{"compound": "gaseous GaO(OH)", "system": "name: hydroxooxogallium", "method": "PBE0-D3(BJ)//ωB97X-D3(BJ)", "remark": "not checked against measurements", "vertical ionization potential [eV]": 10.03, "adiabatic ionization energy [eV]": 9.80, "EA_vert [eV]": 0.64, "AEA [eV]": 1.29, "VDE (anion) [eV]": 2.45}